Crystal & Symmetry & Method & Remark & m_e* [m_0] \\
\hline
Pt3PdS8 & R-3m & LDA & - & 0.35 \\
In2AlGaSe4 & P1 & HSE12s & - & 0.18 \\
rhombohedral Ta2RuNiSi2 & R3m & HSE06 & - & 0.58 \\
orthorhombic ZnCd2Te3 & Cmc2_1 & GLLB-SC & - & 0.09 \\
triclinic YScCuS2Te2O14 & P1 & r2SCAN & doubtful & 4.45 \\
tetragonal K2HgGeSe4 & I-42m & HSE06 & - & 0.44 \\
monoclinic InAlGaP3 & Cm & r2SCAN & doubtful & 0.26 \\
tetragonal Cd4ZnTe5 & I-4 & r²SCAN+D4 & - & 0.09 \\